Calculated properties

RPBE//rev-vdW-DF2 predicts that Rh(acac)(cod) adsorbed on Rh(111) precovered with 1.3 acac per nm² (1.57 nm² cell, acac: acetylacetonate, cod: 1,5-cyclooctadiene) (remark: the same calculation in rev-vdW-DF2 missed its lab check on clean surfaces) has a surface binding energy of the adsorbate, E$_b$ (negative if bound) of 1.37 eV and an E$_{ads}$ − E$_{ads}$(clean surface), positive if weaker of 0.87 eV.

DFT-r2SCAN predicts that vanadium- and nitrogen-doped HfO$_2$ in the nonpolar Pbcn o-phase (6.25% of cation sites and 3.12% of anion sites, respectively) (zero stress, one Hf$_{30}$V$_2$O$_{62}$N$_2$ special quasirandom structure (SQS)) (remark: not checked against measurements) has a shortest pseudocubic lattice parameter of 4.882 Å, a middle pseudocubic lattice parameter of 5.190 Å and a longest pseudocubic axis of 5.731 Å.